| compound | space group | system | method | remark | substitution energy E$_{sub}$ [eV] |
|---|---|---|---|---|---|
| TaMoS$_2$Se$_2$ | P3m1 | tellurium-for-selenium substitution (next to 3 Mo), 1 in 8 | MACE-MPA-0 (machine-learned potential) | doubtful: it includes the strain energy of another functional's geometry | 0.60 |
| Li$_6$SbBi | R$\bar{3}$m | tin-for-bismuth substitution, under -0.5% of biaxial strain in the (0001) plane ({111} on the underlying cubic axes), 1 in 4 | DFT-PBEsol | doubtful | 0.77 |
| Ge$_2$Si | Pmn2$_1$ | gallium-for-germanium substitution (next to 3 Ge and 1 Si), 1 in 16 | DFT (LDA) | doubtful | 0.28 |
| Te$_2$GeO$_6$ | P2$_1$/c | phosphorus-for-oxygen substitution (site 2 of 3), 1 in 24 | DFT-r2SCAN | doubtful: it includes the strain energy of another functional's geometry | 4.89 |
| In2GaAs3 | P3m1 | Si substituting for As (site 2 of 6), 1 in 18 | PET-OMAD-S (machine-learned potential) | - | 1.30 |
| full-Heusler NbFe2Al | Fm-3m | W substituting for Nb, 1 in 8 | MACE-MPA-0 (machine-learned potential) | - | 0.80 |
| NaCl-type thorium mononitride | - | sulfur-for-nitrogen substitution, 1 in 16 | DFT-PBEsol | doubtful | 0.26 |
| Pd (palladium) | Fm$\bar{3}$m | zinc substitutional, 1 in 27 | DFT-r2SCAN | - | -1.69 |
| NaAlSi | P4/nmm | tin-for-aluminum substitution, 1 in 8 | DFT (LDA) | doubtful: it includes the strain energy of another functional's geometry | 0.94 |
| ordered Sn$_{0.75}$Si$_{0.25}$O$_2$ | Cmmm | fluorine-for-oxygen substitution (next to 1 Si and 2 Sn), 1 in 16 | DFT-PBEsol | - | 0.31 |
| TiSi (titanium monosilicide) | Cmmm | niobium-for-titanium substitution, 1 in 16 | DFT-PBE | - | 0.38 |
| AuInSeTe | R3m | cadmium-for-indium substitution, 1 in 7 | DFT-PBE | - | -0.29 |
| ordered Sn$_{0.125}$Ge$_{0.625}$Si$_{0.25}$ | P3m1 | arsenic-for-tin substitution, 1 in 4 | rev-vdW-DF2 | - | 0.10 |
| GeSi2N4 | R3m | O substituting for N (site 3 of 4), 1 in 16 | MACE-MPA-0 (machine-learned potential) | - | -1.60 |
| GeSi$_5$C$_6$ | P3m1 | boron-for-carbon substitution (site 5 of 6), 1 in 24 | PET-OMat-S (machine-learned potential) | - | 1.90 |
| MgCu$_4$Sn | F$\bar{4}$3m | bismuth-for-tin substitution, 1 in 4 | DFT-PBE | - | 0.59 |